Calculated properties

Within r²SCAN, monoclinic lithium tantalum oxide (Li5TaO5) (C2/m) is found to have a volume of 10 Å³ per atom.